Crystal, Space group, Case, Method, Result, experimental value
MgPd5As, "P4/mmm, tetragonal", -, DFT (r2SCAN), volume 16 Å³/atom, -
AuRhCu2, P4/mmm, -, DFT-PBEsol, "elastic constant C13 192.7 GPa; elastic constant C33 193.3 GPa; elastic constant C44 114.3 GPa; Drude plasma energy (along c) 5.157 eV; resistivity times mean free path, ρλ (mean over directions) 9.685 10⁻¹⁶ Ω m²; resistivity times mean free path, ρλ (in the basal plane) 9.895 10⁻¹⁶ Ω m²", -
Hf3Mn2Pd, "P4/mmm, tetragonal", -, DFT-PBEsol, density of states within about 0.2 eV of the Fermi level 0.543 states/eV per atom; shear modulus (Hill average) 66.02 GPa; Young's modulus (Hill average) 176.0 GPa; elastic constant C11 314.3 GPa; elastic constant C12 100.2 GPa; elastic constant C13 115.5 GPa, -
Y3InN, "Pm-3m, cubic", -, LDA (VWN), density of states within about 0.2 eV of the Fermi level 0.377 states/eV per atom, -
Rb2SeCl4I2, I4/m, -, DFT (r2SCAN), volume 34 Å³/atom, -
Mg2ZnHgS4, P-42m, -, r2SCANh, theoretical smallest direct gap 2.766 eV, -
Ca2MgSnN, "P4/mmm, tetragonal", -, hybrid DFT (HSE06), theoretical band gap 0.0 eV, -
GaAl2BN4, "I-4, tetragonal", -, DFT (r2SCAN), theoretical band gap 3.7 eV, -
BaMgGe, "P4/nmm, tetragonal", -, HISS, density of states within about 0.2 eV of the Fermi level 0.063 states/eV per atom, -
TaPt5, "Cmmm, orthorhombic", -, hybrid DFT (HSE06), density of states within about 0.2 eV of the Fermi level 0.557 states/eV per atom, -
KAlC2O6, "R-3, rhombohedral", -, DFT (r2SCAN), mean electron mass 1.27 m_e, -
MgCdHgZnTe4, Pm, -, PET-MAD-S 1.6 (machine-learned potential), transverse speed of sound in a polycrystal 1.624 km/s; elastic Debye temperature 168.9 K, -
LiSiNO, Pmmn, -, MACE-MPA-0+D3(BJ) (machine-learned potential), energy of formation -1.8 eV/atom, -
MgTe, Fm-3m, -, evGW0@r2SCAN, theoretical band gap 1.5 eV, MgTe (phase not stated): band gap 3.49 eV
TiCoAl2, P4/mmm, -, EAM (force field), bulk modulus 110 GPa, -
Zr4HfGa, "P4/mmm, tetragonal", -, HISS, volume 22 Å³/atom, -
D019 trititanium aluminide, -, -, PET-OMAD-S (machine-learned potential), energy of formation -0.3 eV/atom, "formation enthalpy -100.4 kJ/mol, or -0.2602 eV/atom (300 K)"
Zr2NbAg, P4/mmm, -, DFT (r2SCAN), density 7.851 g/cm³; mean distance to the nearest neighbour 2.952 Å; lattice constant a 3.433 Å; lattice constant c 6.876 Å; mean distance from the Ag site to its 14 nearest neighbours 3.199 Å, -
VWSe2Te2, "P3m1, trigonal", same cell size and shape as TaWSe2Te2, hybrid DFT (HSE06), net moment 0.2 μB/atom, -
LaAuOS, "Cmme, orthorhombic", -, DFT (LDA), bulk modulus 94 GPa, -
SrCuTeF, "P4/nmm, tetragonal", -, DFT-PBEsol, volume 20 Å³/atom, -
Hf2WSn3, "R-3m, rhombohedral", -, hybrid DFT (HSE06), energy of formation 0.2 eV/atom, -
K2TlI3, "Immm, orthorhombic", -, DFT (r2SCAN), mean electronic relative permittivity 3.428; long-wavelength refractive index (mean over directions) 1.852, -
Zr2TaRu6Zn3, "Cmmm, orthorhombic", -, PET-OMAD-S (machine-learned potential), shear modulus (Hill average) 82.72 GPa; Young's modulus (Hill average) 218.1 GPa; Poisson's ratio (Hill average) 0.318; longitudinal speed of sound in a polycrystal 5.321 km/s; transverse speed of sound in a polycrystal 2.747 km/s; elastic Debye temperature 373.6 K, -